{"formula": "ScGa5InP7", "sg": "R3m", "xc": "hybrid DFT (HSE06)", "remark": "doubtful", "electron effective mass [electron masses]": 1.69}
{"formula": "IrMo", "sg": "P4/mmm", "xc": "optB88-vdW", "remark": "without LO-TO splitting", "highest zone-center phonon [cm⁻¹]": 161}
{"formula": "AgSbS2", "sg": "Pnma", "xc": "rVV10", "hole mass (harmonic mean over directions) [m_e]": 1.413, "shear modulus (Hill average) [GPa]": 10.70, "Young's modulus (Hill average) [GPa]": 29.26, "Poisson's ratio (Hill average)": 0.367, "longitudinal speed of sound in a polycrystal [km/s]": 3.214}
{"formula": "Ta3Si4", "sg": "I4/mmm", "xc": "rVV10", "formation energy [eV per atom]": -0.23}